First-principles data

[r2SCAN] CaZr2F11 (space group Ibam, no. 72): magnetic moment = 0.07 μ_B/atom
[r2SCAN+U] Ba2Sr6MnTi7O22 (space group Cmm2, no. 35): magnetic moment = 0.00 μ_B/atom
[r2SCAN] ZrFe6P4 (space group P-6m2): magnetic moment = 0.00 μ_B/atom
[r2SCAN+rVV10] Gd3SiI3 (space group I4132): magnetic moment = 0.03 μ_B/atom
[r2SCAN] Y5Cu2Ga (space group I4/mcm): magnetic moment = 0.10 μ_B/atom
[r2SCAN] Sc3FeAl3Ge2 (space group P-62m, no. 189): magnetic moment = 0.00 μ_B/atom
[r2SCAN+rVV10] Np2H2I3Cl (space group P3m1, no. 156): magnetic moment = 1.00 μ_B/atom
[r2SCAN] CePdPb (space group P-62m, no. 189): magnetic moment = 0.36 μ_B/atom
[r2SCAN] La4Cu3O4S4 (space group I-42m): magnetic moment = 0.00 μ_B/atom
[r2SCAN] Ni7GeP2 (space group I4/mmm, no. 139): magnetic moment = 0.05 μ_B/atom
[r2SCAN+U] La2CuRuO6 (space group P-1, no. 2): magnetic moment = 0.00 μ_B/atom
[r2SCAN+rVV10] Na3RuCl7 (space group Cm, no. 8): magnetic moment = 0.00 μ_B/atom
[r2SCAN] Ag2PdF8 (space group P21/c, no. 14): magnetic moment = 0.18 μ_B/atom
[r2SCAN] CoRh6Ir5 (space group Immm, no. 71): magnetic moment = 0.00 μ_B/atom
[r2SCAN] Gd3InO6 (space group R-3): magnetic moment = 0.00 μ_B/atom
[r2SCAN+U] Ag2CrO2(PO4) (space group C2/m, no. 12): magnetic moment = 0.10 μ_B/atom